Simulation summary

Pt3TeSe5 in Cm by HSE06+D3(BJ) (remark: doubtful: it includes the strain energy of another functional's geometry) -> formation energy per atom -0.4 eV atom⁻¹
cadmium mercury zinc sulfide Cd3HgZnS5 in #160 by PET-MAD-S 1.6 (machine-learned potential) -> min. optical phonon freq. at Γ (imag. as negative) 20.87 cm^-1
In5GaP3As3 in #8, neutral gallium-on-phosphorus antisite defect (site 1 of 3), 36-atom host supercell, chemical potentials taken from the elemental phases by vdW-DF-C09 (remark: doubtful: it includes the strain energy of another functional's geometry) -> E_form 1.9 eV
Au-Ag-Sn compound Au6Ag5Sn in #12, (010) facet, film 13.1 angstroms in thickness by vdW-DF-C09 -> workfunction 4.4 eV
2H-niobium(IV) selenide in #194, copper atom occupying a niobium lattice site, site fraction 1/8 by r²SCAN+D3(BJ) (remark: doubtful: the cells may differ in a second way, such as a distortion that only some of them made, so their differences needn't come from the stated change) -> density of states N(E) averaged over approximately EF ± 0.4 eV 0.532 states/eV per atom
Pb4S3Se in #47, chlorine atom occupying a selenium lattice site, site fraction 1/4 by rVV10 (remark: doubtful) -> substitution energy -0.6 eV
WTi3C4 in I4/mmm, (100) surface, 8.6 Å film by HSE12s (remark: doubtful: it includes the strain energy of another functional's geometry) -> surface energy γ 1.7 J m⁻²
CaO4Cl2 in #68, 2D slab, 1L nanosheet by HSE06+D3 -> ionization energy 5.8 eV
LaYCo2 in Amm2 by r2SCAN -> computed bandgap energy 0.0 eV
potassium copper telluride KCuTe in #194, neutral interstitial helium, 24 atoms/cell by r²SCAN+D3(BJ)-ATM -> computed max. energy gap near EF 1.173 eV, computed energy of the lowest unoccupied state relative to the highest occupied state 1.173 eV
Pt-Au compound PtAu3 in #123, (110) facet, film 4.1 angstroms in thickness by r2SCAN -> surface energy γ 1.4 J m⁻²
TiAl3 in I4/mmm, La substituting for Ti (site 2 of 2), 12.5% La by r2SCAN -> unit cell dimension a 3.916 Å, unit-cell parameter c 34.15 Å, doped-site bond distance d_avg, averaged over the 12 nearest neighbours 2.966 Å, change in average atomic volume 4.946 %
Sr2CaV2O8 in Cm by PBEsol (remark: doubtful: two programs disagree under PBEsol) -> reciprocal of the direction-averaged inverse hole effective mass 2.755 m_e
CdZn3S2Te2 in #8, gallium atom occupying a zinc lattice site (site 6 of 6), site fraction 1/12 by PBEsol+D3 (remark: doubtful: it includes the strain energy of another functional's geometry) -> substitution energy 0.6 eV
scandium silicide Sc5Si3 in #193, rhodium atom occupying a scandium lattice site (8-fold site), site fraction 1/20 by PBEsol+SOC -> density of states N(E) averaged over approximately EF ± 0.4 eV 0.703 states/eV per atom
Ti-V-Rh compound Ti5VRh6 in #71 by vdW-DF3-opt1 -> density of states N(E) averaged over approximately EF ± 0.4 eV 0.780 states/eV per atom
BaSrAl4S4Se4 in #21 by WC -> volume 26 Å^3/atom
Ta2Si in I4/mcm, Pd substituting for Ta, 1 in 16 by optB88-vdW (remark: doubtful: it includes the strain energy of another functional's geometry) -> substitution energy 0.7 eV
sodium scandium bromide Na3ScBr6 in #163, (0001) facet, film 19.4 angstroms in thickness by HSE12 -> electron affinity (EA) 3.6 eV
In3Al2P3As2 in Imm2, (100) surface, 8.2 Å film by HSE06 -> electron affinity (EA) 3.8 eV
Bi2In3SbTe9, 2D slab by PBEsol (remark: doubtful) -> ionization energy 5.2 eV
Ga7P3As4 in #44, neutral arsenic monovacancy (site 1 of 4), 28 atoms/cell by r²SCAN+D4 (remark: doubtful) -> net spin magnetisation per cell 0.488 Bohr magnetons, maximum spin magnetic moment on a single atom 0.056 Bohr magnetons
Nb-W-Mo compound NbWMo6 in #123, neutral molybdenum-on-niobium antisite defect, 32-atom host supercell, chemical potentials taken from the elemental phases by r2SCAN -> E_form 0.4 eV
SiGe in #11, (010) facet, H-capped slab of thickness 7.8 Å by PBEsol -> electron affinity (EA) 3.4 eV
Au-Hf compound AuHf in #129, (001) facet, film 18.8 angstroms in thickness by PBEsol -> surface energy γ 2.5 J m⁻²
SrAgCrTe3 in P21/m, (010) surface, 6.3 Å film by PBEsol -> maximum spin magnetic moment on a single atom 3.197 Bohr magnetons
Cs2AgNbS4 in Fddd, (010) surface, 10.6 Å film by r2SCAN -> electron affinity (EA) 3.1 eV
Co2PdNi6 in C2/m, (001) surface, 7.1 Å film by HSE06 -> density of states N(E) averaged over approximately EF ± 0.2 eV 0.176 states/eV per atom, spin polarization P close to the Fermi level 34.83 %, maximum spin magnetic moment on a single atom 2.244 Bohr magnetons
Ti-Sn compound Ti5Sn3 in #193, manganese atom occupying a tin lattice site, site fraction 1/12 by r2SCAN -> substitution energy 1.7 eV
ZrIn2 in I41/amd, (001) surface, 20.3 Å film by MVS -> density of states N(E) averaged over approximately EF ± 0.2 eV 0.352 states/eV per atom
Fe-Ir-Ni compound FeIr2Ni8 in #12, (001) facet, film 10.9 angstroms in thickness by r2SCAN -> density of states N(E) averaged over approximately EF ± 0.2 eV 0.894 states/eV per atom, spin polarization P close to the Fermi level -63.48 %, maximum spin magnetic moment on a single atom 3.214 Bohr magnetons
Sc-Bi compound Sc5Bi in #65 by LDA (remark: doubtful: it includes the strain energy of another functional's geometry) -> formation energy per atom -0.2 eV atom⁻¹